{"compound": "Cu2Al5", "space_group": "R-3m, rhombohedral", "system": "under biaxial strain of -1.6% in the (0001) plane", "method": "DFT (r2SCAN)", "unit-cell edge length a [angstrom]": 2.733, "cell parameter along the c axis [angstrom]": 45.84, "volumetric mass density [g/cm3]": 4.403, "mean nearest-neighbour distance [angstrom]": 2.627, "shortest Cu–X distance (X in the first shell) [angstrom]": 2.583, "longest Cu bond length in the first coordination shell [angstrom]": 2.733}